(001)-oriented Nb₂Ta₈Zr surface (C2/m, No. 12), 14.3 Å film
functional: r2SCAN+D3(BJ)+SOC
remark: doubtful: it includes the strain energy of another functional's geometry
γ_surf: 3.12 J/m^2

Bi₃Se₃O (P6₃/m, No. 176)
functional: HSE
remark: doubtful
D(E) averaged from about 0.4 eV below to about 0.4 eV above EF: 0.250 states/eV per atom

Fe2Co3, (0001) film, about 8 Å thick ({111} on the underlying cubic axes), with Pd for the outermost Co
functional: r²SCAN
work function φ: 4.35 eV

(110)-oriented NiLaCa₂ surface (P4mm, No. 99), 5.0 Å film
functional: HSE
D(E) averaged from about 0.2 eV below to about 0.2 eV above EF: 0.720 states/eV per atom

CuScSrTe₃ (P2₁/m, No. 11), neutral Va_{Sr} center, 24-atom cell, from the pure elements
functional: HSE
remark: doubtful: it includes the strain energy of another functional's geometry
E_form: 4.78 eV

(110)-oriented AgRh₂Sc₃ surface (P4/mmm, No. 123), 4.5 Å film
functional: BEEF-vdW
remark: doubtful
D(E) averaged from about 0.2 eV below to about 0.2 eV above EF: 0.785 states/eV per atom

WVSi₄ (P4/mmm, No. 123)
functional: r²SCAN
calculated band gap: 0.00 eV

SrPdF5 (C2/c), Au substituting for Pd, 25% Au
functional: HSE
remark: doubtful
calculated width of the largest electronic gap close to EF: 1.071 eV